Compound; System; Functional; Remark; Result
α-cristobalite SiO2(101) surface with 4.9 single silanol groups per nm²; "N atom (in Cl2H2MoNO; bonded to 2 H and Mo; donating an H bond to O) of the adsorbed product of the step O-MoOCl3* + NH3 → O-MoOCl2(NH2)* + HCl (earlier: MoOCl4 binds at O-H and loses Cl as HCl), surface concentration Γ = 0.61 nm⁻²"; r2SCAN+rVV10; the product may have lower forms; "shortest bond length N-H 1.01 Å; longest bond length N-H 1.03 Å; bond length N-Mo 1.90 Å; hydrogen-bond length from H to its acceptor (donated to O) 1.87 Å; height above the adsorbate-free surface's top heavy atom 1.4 Å"
Al(NMe2)3 adsorbed on bare Ru(0001); not dissociated, surface concentration 0.99E14 cm-2; r2SCAN+rVV10; -; "shortest bond from adsorbate Al to surface Ru 2.57 Å; shortest bond from adsorbate N to surface Ru 2.28 Å; largest change in Al-N bond length on adsorption 0.120 Å; largest change in C-N bond length on adsorption 0.021 Å"
zincblende SiGe; boron substituting for germanium, ordered alloy, q = -1, T_d; HSE06 at r2SCAN's lattice; -; mean distance from B to 4 Si neighbours (for the defect's B, 64-site cell, one k-point) 2.097 Å
alpha-Si3N4; tantalum at an interstitial site; r²SCAN; "the spin is unsure; a lower state may be missing"; "unpaired electrons (charge +4) 1; unpaired electrons (charge +3) 2; unpaired electrons (charge +2) 1; unpaired electrons (charge +1) 0.0; unpaired electrons (charge -1) 0.0; unpaired electrons (charge -2) 1"
clean (100) surface of TiN; "O atom (bonded to H and C, and to Ti of the surface; donating an H bond to N) of intact adsorbed iPrOH, surface concentration Γ = 0.86 nm⁻²"; RPBE ΔSCF on r2SCAN+rVV10 geometries; "not checked against measurements; the hole is probably overscreened in this small cell"; core-level O 1s binding-energy shift (relative to O bonded to H and C in gaseous iPrOH, after adding the adsorbate-free surface's work function) -1.74 eV
corundum (Al2O3); defect pair of chlorine substituting for oxygen and a native oxygen interstitial, charge -1, atom: O with 4 Al at 1.86 to 1.92 Å and 3 O at 2.13 to 2.26 Å, part of the defect; r²SCAN; -; "Bader charge of O (ground state) -1.65 e; change in the Bader charge of O (from the perfect crystal) 0.02 e"
N deposited randomly on bcc Mo(100) to an areal density of 8.2 atoms nm⁻² and annealed; mean over 2 configurations, 159 Å² surface unit cell; r²SCAN; "not checked against measurements; the bare face reconstructs in this cell"; "fraction of reflected electrons that keep their in-plane wavevector 0.53; fraction of electrons reflected into another band 0.35"
amorphous InGaZnO_x (In/Ga/Zn molar ratio 10/1/1); In atom (bonded to 5 O at 2.05 to 2.33 Å), undefected host, quenched structure no. 2; HSE06 on r2SCAN geometries; "such values missed their lab check, which had only other elements; a learned potential made the glass"; quadrupole coupling C_Q of ¹¹⁵In -169 MHz
wurtzite AlN with Zn on 16.7% of the cation sites and Zr on 16.7% of the cation sites; stress-free, one quasi-random Al32Zn8Zr8N48 cell; HSE06; this method missed its lab check; computed band gap (counting any defect levels) 3.08 eV
splitting of surface-bound SiIN(C(CH3)(NCH(CH3)2))(CH(CH3)2) into surface-bound SiI and N,N'-diisopropylacetamidinate fragments on the Si-terminated (111) face of CoSi2; iPr-amd: N,N'-diisopropylacetamidinate; RPBE//rev-vdW-DF2; -; activation barrier from the adsorbed reactant 1.41 eV
amorphous InGaZnO4 (cooled at 270 K/ps); "14 O atoms (those within 4 Å of the defect) at interstitial H (charge -1; as H on metal; nearest metals Ga at 1.8 Å, Zn at 1.8 Å, Zn at 2.0 Å, Ga at 2.7 Å and In at 3.5 Å)"; r²SCAN; "not checked against measurements; a learned potential made the glass; usually not the lowest form at this charge; without the cell's charged background, about 0.2 eV higher per unit of positive charge"; mean initial-state O 1s binding-energy shift (relative to the same atoms without the defect) -0.13 eV
a-Si2N2O; reaction Si-N + NH3 → Si-NH2 + H-N of one molecule with one Si-N bond, a single 1.69 Å bond taken as typical, Si under attack has 1 Si–O and 3 Si–N bonds, leaving N bridges 3 Si with angles of 90° and 156° to the attacked bond; r2SCAN+rVV10; "a learned potential made the glass; the attacked bond doesn't fully break; a higher saddle may lie on the way"; computed gap of the cell at Γ (at the transition state) 3.29 eV